DFT results

LAK + Landauer transport predicts that interstitial C solute at the Σ33 (-2 -13 5)/(-3 -3 2) asymmetric grain boundary of bcc Mo, θ = 33.6° (site no. 1 of 76 in order of increasing energy from a machine-learning potential, 0.72 solutes per nm²) (remark: the same calculation in r2SCAN missed its lab check on pure metals' clean boundaries) has an additional specific resistance due to the solute of 0.049 fΩ m², a resistance–area product (RA) of 0.936 fΩ m², an average reflection probability R for electrons incident from the (-2 -13 5) grain of 52.6 %, an average reflection probability R for electrons incident from the (-3 -3 2) grain of 52.1 % and a Landauer conductance divided by cross-sectional area of 0.5591 ×10¹⁵ S/m².
r²SCAN + Landauer transport gives Sn at the Σ7 (21-30)[0001] symmetric tilt grain boundary in hcp Ru (substituting for Ru, 1.64 solute atoms per nm²) (remark: this method missed its lab check on pure metals' clean boundaries; may not be converged) an additional specific resistance due to the solute of 0.173 fΩ m², a resistance–area product (RA) of 0.749 fΩ m², a mean probability of electron backscattering at the interface of 52.3 % and a Landauer conductance divided by cross-sectional area of 0.6992 ×10¹⁵ S/m².